Simulation summary

Compound; Case; Theory; Remark; Offset of the highest occupied level from that of the polar Pca2_1 film, aligned at the anions [eV]; Conduction band minimum relative to that of the polar Pca21 film (aligned at the anions) [eV]
Ba-doped polar orthorhombic Hf₀.₅Zr₀.₅O₂ (Pca2₁) with Ba on 3.12% of cation sites and charge-compensating vacancies on 1.56% of O sites; coherent with the (111) plane of the polar phase at +1% biaxial strain, in its own most stable orientation, one SQS supercell (Zr₁₆Hf₁₅BaO₆₃); HSE06 on r2SCAN+rVV10 geometries; not checked against measurements; 0.00; 0.00
titanium-doped HfO₂, orthorhombic, space group Pbcn (No. 60), 6.25% cation-site doping; coherent with the (001) plane of the polar phase at +1% biaxial strain, in its own most stable orientation, one SQS supercell (Hf₃₀Ti₂O₆₄); HSE06 on r2SCAN+rVV10 geometries; not checked against measurements; -0.19; 0.07
antipolar orthorhombic (Pbca) Hf₀.₅Zr₀.₅O₂ doped with 3.12 cat.% Sr, charge-compensated by oxygen vacancies on 1.56% of the O sites; coherent with the (001) plane of the polar phase at -1% biaxial strain, in its own most stable orientation, one SQS supercell (Zr₁₆Hf₁₅SrO₆₃); HSE06 on r2SCAN+rVV10 geometries; not checked against measurements; -0.11; 0.28
(Al, Ta) co-doped monoclinic HfO₂ (P21/c) with 6.25% Al and 6.25% Ta on the cation sites; coherent with the (001) plane of the polar phase at -2% biaxial strain, in its own most stable orientation, one SQS supercell (Hf₂₈Al₂Ta₂O₆₄); HSE06 on r2SCAN+rVV10 geometries; not checked against measurements; -0.04; -0.17
monoclinic (P21/c) HfO2 with Y on 6.25% of the cation sites and compensating vacancies on 1.56% of the O sites; clamped to the polar phase's (111) plane at +1% biaxial strain, in its own lowest orientation, one quasi-random Hf30Y2O63 cell; HSE06 on r2SCAN+rVV10 geometries; not checked against measurements; -0.18; -0.14